First-principles data

We ran HSE06 on CoNiSn$_4$ (R$\bar{3}$m) and found that its calculated band gap is 0.00 eV.
When CdZn3SSe3 (P3m1) is calculated with PBEsol, the lowest optical phonon at the zone centre (negative if imaginary) is 33.08 cm⁻¹.
When CaNi$_2$InZn$_2$ (P$\bar{3}$m1) (keeping the CaNi$_2$AgZn$_2$ lattice) is calculated with HSE03, the density of states within about 0.2 eV of the Fermi level is 0.330 states/eV per atom.
When CoCu$_2$In (P4/mmm) (keeping the PdCu$_2$In lattice) is calculated with HSEsol, the magnetic moment is 0.49 μB/atom.
When W$_3$GeSi$_2$ (P4/mmm) is calculated with r2SCAN, the density of states within about 0.2 eV of the Fermi level is 0.903 states/eV per atom, the Drude plasma energy (mean over directions) is 6.765 eV, the Drude plasma energy (in the basal plane) is 7.358 eV, the Drude plasma energy (along c) is 5.386 eV, the resistivity times mean free path, ρλ (mean over directions) is 6.108 10⁻¹⁶ Ω m² and the resistivity times mean free path, ρλ (in the basal plane) is 5.260 10⁻¹⁶ Ω m².
We ran PBEsol on Ba$_2$TlTaO$_6$ (Fm$\bar{3}$m) (uniaxial strain ∥ [001]: +1.6%) and found that its lowest optical phonon at the zone centre (negative if imaginary) is -119.4 cm⁻¹.
We ran PBEsol on NaGeCl3 (R3c) (+2.25% biaxial strain in the (0001) plane) and found that its static dielectric constant is 6.9.
We ran PBEsol on BeCd$_3$Se$_4$ (P$\bar{4}$3m) (remark: doubtful) and found that its mean electronic relative permittivity is 7.382 and its long-wavelength refractive index (mean over directions) is 2.717.